DFT results

formula & system & functional & remark & C_Q(⁶⁷Zn) [MHz] & asymmetry parameter of the nuclear quadrupole interaction \\
\hline
am-InGaZnO$_4$ & Zn atom (bonded to 4 O; 3.33 Å from the defect) at interstitial H (charge -1; as a hydroxyl; nearest metals Ga at 2.4 Å, Zn at 2.6 Å, In at 2.8 Å, Ga at 3.1 Å and Zn at 3.3 Å) & DFT-r2SCAN & such values missed their lab check; a learned potential made the glass; metals trap two of the electrons, and in HSE06 such forms are almost never as stable as charge +1; includes a lasting rearrangement of the glass & 27.6 & 0.13 \\